Computed values

Within r2SCAN+U, monoclinic Co1 F6 Mn1 [C2/c] is found to have a magnetization M of 0.00 μB/atom.

Han purple (BaCuSi2O6) [I4/mmm] was studied in r2SCAN, where its magnetization M equals 0.00 μB/atom.

monoclinic Al1 Co2 Na3 O6 [C2/m] was studied in r2SCAN, where its magnetization M equals 0.00 μB/atom.

trigonal Se3 Ta2 Te1 [P3m1] was studied in rev-vdW-DF2, where its magnetization M equals 0.00 μB/atom.

triclinic O4 Rb4 Sn1 [P-1] was studied in r2SCAN, where its magnetization M equals 0.00 μB/atom.

Within r2SCAN, orthorhombic Hg1 O6 Pt3 [Cmmm] is found to have a magnetization M of 0.00 μB/atom.

monoclinic Al3 Cu7 Mg6 Si2 [C2/m] was studied in r2SCAN, where its magnetization M equals 0.00 μB/atom.

Within r2SCAN, trigonal Ag1 C2 K1 N2 [P-31m] is found to have a magnetization M of 0.00 μB/atom.